First-principles data

Y/InP(110) (single adatom, bare surface) was studied in r2SCAN+rVV10 (remark: a lower site may have been missed), where its shortest distance to an P atom at the transition state of the lowest-barrier hop equals 2.60 angstrom, its Δz from the clean surface's topmost atom, at the saddle point of the hop with the lowest activation energy equals 0.07 angstrom, its Bader partial charge at the lowest-barrier hop's transition state equals 1.78 e and its abs(μ_spin) on the adatom (Hirshfeld, easiest-hop saddle) equals 0.05 Bohr magnetons.